Simulation summary

Pt5Ru in Cmmm
functional: PBEsol+DMFT
calculated energy band gap: 0.00 eV